DFT results

Crystal, Symmetry, System, Theory, Remark, Result
SiO2/4H-SiC structure (polar faces) after nitridation, -, "O atom (bonded to 1 H at 1.03 Å, 1 C at 1.57 Å and 1 Si at 1.79 Å; bonded to the added H; 0.7 Å into the amorphous SiO2 from the interface at the C face (000-1) of 4H-SiC) at interstitial H (charge +1; 0.8 Å into the amorphous SiO2 from the interface at the C face (000-1) of 4H-SiC) in a stack", PBEsol ΔSCF on HSE06 geometries, atoms' shifts narrowly missed their lab check; one small model of the interface, change in the same atom's O 1s binding energy on introducing the defect 2.60 eV; O 1s initial-state shift referenced to the same atom without the defect 2.74 eV; final-state (screening) contribution to the O 1s binding energy shift relative to the same atom in the defect-free structure -0.14 eV
amorphous Ga-Zn mixed oxide with a molar Ga-to-Zn ratio of 1:2, -, "Ga atom (bonded to 5 O; 3.80 Å from the defect) at an O vacancy holding two H (charge +2; as one H on metal and a hydroxyl; the missing O was bonded to 2 Ga and 1 Zn; nearest metals Ga at 1.8 Å, Ga at 1.9 Å, Zn at 2.3 Å, Zn at 2.7 Å and Zn at 3.6 Å)", LAK on r²SCAN geometries, such values missed their lab check; a learned potential made the glass, C_Q (e²qQ/h) of ⁷¹Ga 36.0 MHz
amidinate ligand loss from Al(CH3CH(CH2)CH3)2(Me-amd)* to give Al(CH3CH(CH2)CH3)2* and Me-amd* on Al/Co-terminated CoAl(110), -, "Me-amd: N,N'-dimethylacetamidinate", optB88-vdW//rev-vdW-DF2, the same calculation in rev-vdW-DF2 missed its lab check; the program warned about an electronic state, reaction barrier measured from the adsorbed reactant 0.13 eV
GaAs, "F-43m, #216", "substitutional Ca on the Ga sublattice at an anti-phase boundary on (110), after sliding sideways from the ideal structure, charge -1, relative to its site in the bulk", r²SCAN (VASP), not checked against measurements; the reference site may not be converged, "site energy ΔE with a coordination shell of 1 Ga and 3 As, 0.9 Å from the central plane of the planar defect 0.918 eV; site energy at 3.0 Å from the fault center with 4 As neighbors -0.241 eV; site energy at 5.0 Å from the fault center with 4 As neighbors 0.009 eV; site energy at 7.0 Å from the fault center with 4 As neighbors -0.141 eV"